First-principles data

RPBE-D3//r²SCAN+rVV10 gives C2H6 adsorbed on a bare GaAs(110) slab (not dissociated, surface concentration 0.74E14 cm-2) (remark: the same calculation in r2SCAN+rVV10 missed its lab check) an adsorption energy (negative if bound) of -0.23 eV.
rev-vdW-DF2 predicts that H2O coadsorbed with acac on Mo(321) (acac preadsorbed at 1.8 nm⁻²) (1.67 nm² cell, acac: acetylacetonate) (remark: this method missed its lab check on clean surfaces; the layer has a lower arrangement that the search missed) has an adsorption energy (negative if bound) of -0.83 eV.
rev-vdW-DF2 predicts that atomic I adsorbed on Si-terminated tetragonal MoSi2(112) precovered with 6.5 I per nm² (1.24 nm² cell) (remark: this method missed its lab check on clean surfaces; the surface itself rearranges; the layer rearranges into a higher form than its reference, and a lower one may exist; the layer has a lower arrangement that the search missed) has an adsorption energy (negative if bound) of -1.85 eV and a change in adsorption energy from the clean surface (positive if weaker) of 0.86 eV.
optB88-vdW//rev-vdW-DF2 gives Ru(dmbd)(CO)3 adsorbed on Ru(0001) precovered with 3.8 CO per nm² (1.59 nm² cell, dmbd: 2,3-dimethylbutadiene) (remark: the same calculation in rev-vdW-DF2 missed its lab check on clean surfaces; a ligand is bound by another atom than usual; an adsorbed state may be short-lived) an adsorption energy (negative if bound) of -3.62 eV.
optB88-vdW//rev-vdW-DF2 predicts that Al(C2H5)2(CH3O)* on Al-terminated D0₂₃ (tI16) ZrAl3(110) (remark: the same calculation in rev-vdW-DF2 missed its lab check; some starts fell apart, so it may be short-lived) has an adsorption energy (negative if bound) of -2.09 eV and a formation energy (against Al(s), CH4(g), H2O(g) and H2(g)) of 0.90 eV.
RPBE//rev-vdW-DF2 gives atomic Cl adsorbed on Si-terminated MnP-type RhSi(011) (axes b < a < c) precovered with 4.4 CH2CHCH2 per nm² (slab cell with a surface area of 1.58 nm²) (remark: the same calculation in rev-vdW-DF2 missed its lab check on clean surfaces; the layer rearranges into a higher form than its reference, and a lower one may exist) an adsorption energy (negative if bound) of -2.00 eV and a change in adsorption energy from the clean surface (positive if weaker) of 1.30 eV.
r²SCAN+rVV10 predicts that O2 on α-quartz SiO2(0001) with a surface F density of 9.7 nm⁻² (not dissociated, surface concentration 0.70E14 cm-2) (remark: not checked against measurements) has an adsorption energy (negative if bound) of -0.13 eV.
RPBE//rev-vdW-DF2 predicts that atomic I adsorbed on Ni/Si-terminated NiSi(111) precovered with 2.6 PF3 per nm² (slab cell with a surface area of 1.16 nm²) (remark: the same calculation in rev-vdW-DF2 missed its lab check on clean surfaces) has an adsorption energy (negative if bound) of -2.09 eV and a change in adsorption energy from the clean surface (positive if weaker) of 0.24 eV.